With ωB97M-V/SMD//B3LYP-D4, we obtain for the 2nd TS for Zr-O cleavage with HF<sub>2</sub>⁻(aq) as the etching species and the Zr(OH)<sub>3</sub>-OZr(OH)<sub>3</sub> cluster standing in for ZrO<sub>2</sub> (2 further explicit waters, etchant at 1 mol/L, a path on which the metal first binds the new group; at this point: Zr-F forms) a Zr-O WBO (bond to leaving group) of 1.04, an IAO partial charge of the central Zr of 1.77 e, an IAO-derived partial atomic charge on the O being displaced of -0.84 e and a forming-bond Zr–F Wiberg index of 0.06.